Sc/P co-substituted rutile TiO2 (1 Sc and 1 P per 16 f.u., each replacing one Ti), most stable configuration found, relaxed to zero stress, Fmm2, undistorted rutile cell axes a ≤ b by r2SCAN+rVV10 (remark: not checked against measurements; functionals disagree on whether it's polar; the cell is polar, so this may be a frozen ferroelectric's response; undoped rutile TiO2 comes out much too soft; includes local shifts around the defects) => ionic polarization P_ion (nominal charges) 3.1 μC cm⁻²
reaction Ru(Me-amd)2(CO)2* → Ru(Me-amd)(CO)2* + Me-amd* on Ru(10-15) precovered with 1.8 Me-amd per nm², 1.69 nm² cell, Me-amd: N,N'-dimethylacetamidinate by r2SCAN+rVV10//rev-vdW-DF2 (remark: the same calculation in rev-vdW-DF2 missed its lab check on clean surfaces' barriers; the barrier may be far too high, as the path may not begin at the reactant's lowest pose) => E_a from the adsorbed reactant 0.51 eV, TS energy vs. gas-phase reactant -4.30 eV
non-crystalline In-Zn oxide of metal composition In:Zn = 1:2, O atom (bonded to 3 In and 1 Zn; 2.74 Å from the defect) at interstitial H (charge -1; as a hydroxyl; nearest metals Zn at 2.2 Å, Zn at 2.4 Å, Zn at 2.5 Å, In at 2.7 Å and In at 2.7 Å) by DFT (r2SCAN) (remark: not checked against measurements; a learned potential made the glass; metals trap two of the electrons, and in HSE06 such forms are almost never as stable as charge +1; includes a lasting rearrangement of the glass; without the cell's charged background, about 0.2 eV higher per unit of positive charge; with the core hole its sign may differ) => initial-state O 1s core-level shift (CLS) from the mean O binding energy in the defect-free film 0.23 eV, initial-state oxygen 1s core-electron binding energy minus that of the same atom without the defect 0.27 eV
rearranged form of amorphous HfO2 with F, then modified (O replaced by 2 F: 3.3 per nm²), recoil ejection of HfF5 from the surface, HfF5 with its bridging ligands kicked collectively along the outward normal, 1 Hf–O + 1 Hf–F + 4 F–Hf bonds to the surface, Hf depth 2.21 Å below the top atom, cell area 1.19 nm², 0 K by HSE06 on r2SCAN geometries (remark: not checked against measurements; a learned potential made the glass) => single-point removal energy of neutral HfF5 with no geometry optimization 14.49 eV